IrCdAgH6 [F-43m] by PET-MAD-S 1.6 (machine-learned potential) (remark: without LO-TO splitting) → highest optical phonon frequency at Γ 2119 1/cm
In3BP3As [R3m] by SevenNet-0 (machine-learned potential) → bulk modulus K 57 GPa
Ag2Nb3 [I4/mmm] by r2SCAN-L → volume per atom 17.9 A^3/atom
MgCaGe [F-43m] by r2SCAN → hole effective mass (harmonic mean over directions) 0.995 m0
TiGeO4 [Cmmm] by HSE06 → calculated energy band gap 2.95 eV
NiRu2 [P-3m1], +0.8% biaxial strain in the (0001) plane by PBEsol → volume per atom 12.7 A^3/atom
Y2AsN [P4/mmm] by vdW-DF2 → volume per atom 21.3 A^3/atom
Ti3Mo5 [C2] by PET-OMAD-S (machine-learned potential) → frequency of the lowest Γ-point optical mode (negative values denote imaginary frequencies) 170.2 1/cm
SnInCu2Pd2 [I4mm] by PET-OMAD-S (machine-learned potential) → c44 37.68 GPa, polycrystalline Poisson's ratio ν (Hill average) 0.381, longitudinal wave speed cL in a polycrystal 4.091 km s⁻¹, shear sound speed (polycrystalline) 1.795 km s⁻¹, Debye temperature from elastic wave velocities 238.2 K
Pt2B [P63/mmc], +2.25% biaxial strain in the (0001) plane, other dimensions held by PBEsol+SOC → D(E) averaged from about 0.2 eV below to about 0.2 eV above EF 0.573 states/eV per atom
SrCaLa4C2Sn2 [I4/mmm] by HSE06 → D(E) averaged from about 0.4 eV below to about 0.4 eV above EF 0.179 states/eV per atom, arithmetic mean of the Voigt and Reuss shear moduli 46.56 GPa, E_VRH 110.5 GPa, ω_max(Γ) of the simulation cell 432.2 1/cm, polycrystalline Poisson's ratio ν (Hill average) 0.187, longitudinal wave speed cL in a polycrystal 4.659 km s⁻¹
Al2BP3 [P3m1], -1.5% biaxial strain in the (0001) plane by r2SCAN → calculated energy band gap 1.14 eV